Simulation summary

Formula & Space group & Method & Calculated smallest direct gap [eV] \\
\hline
Mg2CdPAs & P3m1 & PBE0@PBE & 1.805 \\
Sr$_2$PbTiO$_6$ & P4mm & rSCAN & 1.814 \\